Calculated properties

crystal  system  functional  remark  distance of closest approach (at 300 eV) [Å]
isolated neutral Mn–Hf atom pair  lowest state identified, atoms colliding head-on, vs. initial relative kinetic energy  scalar-relativistic MP2  not checked against measurements  0.832